First-principles data

| Formula | Space group | System | Theory | Remark | Defect formation energy [eV] |
|---|---|---|---|---|---|
| La2ScFeO6 | #2 | neutral O self-interstitial, 30-atom simulation cell, with respect to the elemental phases | DFT-HSE06 | not the ground state; doubtful: it includes the strain energy of another functional's geometry | 1.60 |
| Nb2Ru3In | #123 | neutral antisite Ru on the In sublattice, 24-atom simulation cell, with respect to the elemental phases | rev-vdW-DF2 | doubtful: it includes the strain energy of another functional's geometry | 1.76 |
| ordered Ta0.5Nb0.5Pt7 | #123 | neutral Pt vacancy (site 5 of 5), 32-atom simulation cell, with respect to the elemental phases | SevenNet-l3i5 (machine-learned potential) | - | 1.07 |
| Ti3FeS6 | P-31c | neutral Fe-on-Ti antisite (site 2 of 2), 40-atom cell, from the pure elements | DFT-PBEsol | - | 2.71 |
| Y3NbRu4 | #123 | neutral Ru vacancy (9-fold site), 32-atom simulation cell, with respect to the elemental phases | r2SCAN+SOC | doubtful: it includes the strain energy of another functional's geometry | 1.85 |
| RuRhAl2 | #225 | neutral Ru vacancy, 32-atom simulation cell, with respect to the elemental phases | DFT-PBEsol | doubtful | 1.49 |
| LaPbSbO6 | #149 | neutral O vacancy, 27-atom simulation cell, with respect to the elemental phases | DFT-r2SCAN | - | 2.65 |
| Au5Sn2Sb2 | C2/m | neutral Sn-on-Sb antisite, 27-atom cell, from the pure elements | PET-MAD-S 1.6 (machine-learned potential) | - | -0.32 |